Computed values

Crystal, Symmetry, System, Method, Remark, Result
rhombohedral potassium metaborate, "R3̄c, rhombohedral", "tin atom occupying a boron lattice site (Sn_B), 1/12 substitution", DD-r2SCANH, -, calculated HOMO-LUMO energy gap ΔEHL 4.617 eV; net μ_spin per cell 1 μB; maximum local spin moment 0.293 μB
rhombohedral YGaSe₂, "R3̄m, rhombohedral", "neutral yttrium vacancy (V_Y), 28 atoms/cell", HSE06 hybrid DFT, -, calculated HOMO-LUMO energy gap ΔEHL 0.000 eV
monoclinic Ga₃AlB₄N₈, "Pm, monoclinic", "carbon atom occupying a nitrogen lattice site (C_N) (site 2 of 8), 6.25% C substitution", rev-vdW-DF2, "doubtful: the moment doesn't fit the electron count, so bands are partly filled on this k-mesh", calculated HOMO-LUMO energy gap ΔEHL 0.000 eV
monoclinic InSn₁₁Ge₁₂Si₈, "Cm, monoclinic", -, HSE06 hybrid DFT, -, calculated HOMO-LUMO energy gap ΔEHL 0.000 eV
cubic Mg₆SnO₈, "Fm3̄m, cubic", "copper atom occupying a magnesium lattice site (Cu_Mg), 1/24 substitution", r2SCAN meta-GGA, -, calculated HOMO-LUMO energy gap ΔEHL 0.802 eV
monoclinic Ga₈PAs₄Sb₃, "Cm, monoclinic", "neutral phosphorus-on-antimony antisite defect (P_Sb) (site 1 of 3), 32 atoms/cell", BEEF-vdW, -, calculated HOMO-LUMO energy gap ΔEHL 0.045 eV
In7GaAsSb7, Cm, "neutral Sb vacancy (site 6 of 7), 48-atom cell", HSE06 hybrid DFT, -, calculated HOMO-LUMO energy gap ΔEHL 0.000 eV
orthorhombic In₃Ga₄AlAs₈, "Amm2, orthorhombic", "neutral gallium vacancy (V_Ga), 32 atoms/cell", DFT (PBEsol), -, calculated HOMO-LUMO energy gap ΔEHL 0.000 eV
orthorhombic YAsTe, "Pnma, orthorhombic", "bismuth atom occupying a tellurium lattice site (Bi_Te), 1/8 substitution", HSE06 hybrid DFT, -, calculated HOMO-LUMO energy gap ΔEHL 0.000 eV
rhombohedral CdHg₃Te₄, "R3m, rhombohedral", "lithium atom occupying a mercury lattice site (Li_Hg) (site 2 of 3), 1/12 substitution", DFT-LDA, -, calculated HOMO-LUMO energy gap ΔEHL 0.000 eV
alpha-lead(II) oxide, "P4/nmm, tetragonal", "silver atom occupying a lead lattice site (Ag_Pb), 12.5% Ag substitution", RS-DDH, -, calculated HOMO-LUMO energy gap ΔEHL 1.596 eV; net μ_spin per cell 1 μB; maximum local spin moment 0.414 μB
InSb2Se3, P-3m1, "neutral Sb vacancy (3-fold site), 48-atom cell", CAM-B3LYP, doubtful, calculated HOMO-LUMO energy gap ΔEHL 0.000 eV; net μ_spin per cell 0.500 μB; maximum local spin moment 0.100 μB
K3NO3, I4cm, "Sr substituting for K (6-fold site), 16.7% Sr", M08-HX, -, calculated HOMO-LUMO energy gap ΔEHL 0.000 eV; net μ_spin per cell 1 μB; maximum local spin moment 0.199 μB
In5PAs2Sb2, Imm2, "Al substituting for In (next to 2 P and 2 Sb), 10% Al", mBEEF, -, calculated HOMO-LUMO energy gap ΔEHL 0.105 eV
indium monotelluride-I, -, "niobium atom occupying an indium lattice site (Nb_In) (10-fold site), 1/16 substitution", TM, -, calculated HOMO-LUMO energy gap ΔEHL 0.000 eV
monoclinic In₅P₂AsSb₂, "Cm, monoclinic", "selenium atom occupying a phosphorus lattice site (Se_P), 1/6 substitution", r2SCAN+D3(BJ)-ATM, -, calculated HOMO-LUMO energy gap ΔEHL 0.000 eV
CdZn5SeTe5, P3m1, "Sb substituting for Se, 1 in 4", HSE06 hybrid DFT, -, calculated HOMO-LUMO energy gap ΔEHL 0.000 eV
monoclinic Sc₄CoSb, "C2/c, monoclinic", "neutral scandium-on-antimony antisite defect (Sc_Sb), 24 atoms/cell", DFT-LDA, -, calculated HOMO-LUMO energy gap ΔEHL 0.000 eV
Sn4Ge9Si3, P1, "In substituting for Ge (site 7 of 9), 1 in 18", HSE06 hybrid DFT, -, calculated HOMO-LUMO energy gap ΔEHL 0.000 eV
tetragonal ScGeNbO₆, "P4₂nm, tetragonal", "iron atom occupying a germanium lattice site (Fe_Ge), 25% Fe substitution", r2SCAN meta-GGA, -, calculated HOMO-LUMO energy gap ΔEHL 0.495 eV
trigonal Cd₂Hg₃ZnS₆, "P3m1, trigonal", "arsenic atom occupying a sulfur lattice site (As_S) (site 5 of 6), 1/24 substitution", HSE06 hybrid DFT, -, calculated HOMO-LUMO energy gap ΔEHL 0.000 eV
α-GeSe, Pnma, "Nb substituting for Ge, 25% Nb", DFT (PBEsol), "doubtful: a missing or small moment may come from starting with too little spin, or none", calculated HOMO-LUMO energy gap ΔEHL 0.000 eV
tetragonal AgCuHgSnTe₄, "I4̄, tetragonal", "neutral tin vacancy (V_Sn), 32 atoms/cell", DFT-LDA, "doubtful: the moment doesn't fit the electron count, so bands are partly filled on this k-mesh", calculated HOMO-LUMO energy gap ΔEHL 0.000 eV
In2Ga3AsSb4, Cm, "neutral Sb-on-Ga antisite (site 2 of 3), 30-atom cell", optPBE-vdW, -, calculated HOMO-LUMO energy gap ΔEHL 0.000 eV